First-principles data

r²SCAN+D3(BJ) gives BiSbTe (P3m1) (remark: doubtful: it includes the strain energy of another functional's geometry) a formation energy from the elements of -0.09 eV/atom.

rSCAN gives Pt6TiSi2 (P-6) (-1% biaxial strain in the (0001) plane) a volume per atom of 14.9 A^3/atom.

PBE predicts that AuCuCl2 (#123) (on the lattice of AgCuCl2) has a mean nearest-neighbour distance of 2.704 angstrom and a mean Au-site bond distance (CN = 6) of 2.707 angstrom.

PBEsol gives CSi3 (Fmm2) a mass density of 2.623 g/cm^3, a mean nearest-neighbour distance of 1.920 angstrom, a lattice constant a of 3.256 angstrom, a length of lattice vector b of 8.938 angstrom, a cell length c of 8.378 angstrom and a mean C-site bond distance (CN = 4) of 1.920 angstrom.

LDA gives Sb2Te3 (R-3m) (-3% biaxial strain in the (0001) plane) an avg. in-plane stress (+ = tension) of -2.362 GPa.

PBEsol gives W3RuCN3 (P3m1) a formation energy from the elements of -0.09 eV/atom.

PET-OMat-S (machine-learned potential) gives Sn3C2Ge (#186) a volume per atom of 20.3 A^3/atom.

PBEsol gives Fe6CoPd (#38) (on the lattice of Fe6CoNi) a density of states within about 0.2 eV of the Fermi energy of 0.864 states/eV per atom, a near-EF spin polarization of -40.43 % and a highest spin moment of any atom of 2.635 Bohr magnetons.

PBE0@PBE predicts that CaZnPt3O8 (#160) has a theoretical minimum direct energy gap of 3.874 eV.

SevenNet-l3i5 (machine-learned potential) gives D019 Ti3In (#194) a volume per atom of 18.2 A^3/atom.

PBEsol gives Pb3Ge2Te5 (R-3m) a conduction-band effective mass of 0.11 m_0.

RPBE gives CuNi2O4 (Fd-3m) a highest spin moment of any atom of 0.444 Bohr magnetons.

PBE+U predicts that Eu2CdB2O6 (#12) has a magnetic moment per atom of 1.27 Bohr magnetons per atom.

PET-OMat-S (machine-learned potential) predicts that TiWAl2 (#139) has a volume per atom of 15.6 A^3/atom.

r²SCAN gives In5ScN6 (P31m) (on the lattice of In5AlN6) a directionally averaged hole effective mass (harmonic mean) of 0.433 m_0.

PBE predicts that La5Fe3Al2 (#199) has a volume per atom of 23.3 A^3/atom.